With DFT-r2SCAN, we obtain for RbIr₄GaAl₂Si [P4/nmm, tetragonal] a shear modulus μ of 23 GPa and an E-modulus of 56 GPa.
With r2SCAN+U+rVV10, we obtain for Cu₆SnO₈ [Fm-3m, cubic] a shear modulus μ of 42 GPa and an E-modulus of 116 GPa.
With DFT-r2SCAN, we obtain for TiNbGaGe₃ [C2, monoclinic] a shear modulus μ of 99 GPa and an E-modulus of 238 GPa.
With r2SCAN+U, we obtain for MnHfO₃ [R-3, rhombohedral] a shear modulus μ of 58 GPa and an E-modulus of 156 GPa.
Calculations on KCaSb [P4/nmm, tetragonal] with r2SCAN+rVV10 yield a shear modulus μ of 11 GPa and an E-modulus of 27 GPa.
Calculations on CaYSiBO₆ [Cm, monoclinic] with DFT-r2SCAN yield a shear modulus μ of 69 GPa and an E-modulus of 173 GPa.
With DFT-r2SCAN, we obtain for Ni₂Pt₇ [P-31m, trigonal] a shear modulus μ of 87 GPa and an E-modulus of 234 GPa.
With DFT-r2SCAN, we obtain for KBa₇Bi₄Sc₄O₂₄ [P-43m, cubic] a shear modulus μ of 84 GPa and an E-modulus of 208 GPa.